[r2SCAN] tetragonal Zn2HgCdTe4 in No. 82: volume = 31.5 Å³ per atom